Calculated properties

HSE06 gives Fe4HfSi3 (iron hafnium silicide) [P4/mmm] (-3% biaxial strain in (001), no Poisson relaxation) (remark: doubtful) a calculated minimum direct energy gap of 0.553 eV.
PBE0 gives Hf3Ge3N8 [R-3m] (+3% biaxial strain in the (11-20) plane) a calculated minimum direct energy gap of 3.106 eV.
PBEsol+D3 predicts that InGa2P3 (indium gallium phosphide) [I-4m2] has a calculated minimum direct energy gap of 1.200 eV.
TASK predicts that Pb3SnSe4 (lead tin selenide) [Cmmm] (cell parameters taken from Ca3SnSe4) has a calculated minimum direct energy gap of 0.328 eV.
HSE06 gives O4TeZn [P2/c] a calculated minimum direct energy gap of 3.220 eV.
DSH predicts that AlP (aluminum phosphide) [P4_2/mnm] has a calculated minimum direct energy gap of 2.836 eV. In the lab, AlP (zincblende, F-43m) shows a smallest direct gap of 3.63 eV (4 K, optical).
HSE06 predicts that chalcopyrite AgGaSe2 [I-42d] has a calculated minimum direct energy gap of 1.387 eV. When AgGaSe2 (I-42d) is measured, the band gap is 1.8 eV (chalcopyrite, 298 K, direct).
DD-RSH-CAM predicts that Na3P2SbSr3 [P-62m] has a calculated minimum direct energy gap of 1.557 eV.
LC-ωPBE+SOC gives Cu2InScO4 (copper indium scandium oxide) [C2/m] a calculated minimum direct energy gap of 8.201 eV.
PBE0 gives B2NP [R3m] (+3% biaxial strain in the (10-10) plane) a calculated minimum direct energy gap of 2.496 eV.
mBJ gives Ca2LaNbO6 (calcium lanthanum niobium oxide) [R3] (P = 16 GPa) a calculated minimum direct energy gap of 4.754 eV.
DD-r2SCANH predicts that SrC2 (strontium carbide) [C2/m] has a calculated minimum direct energy gap of 5.340 eV.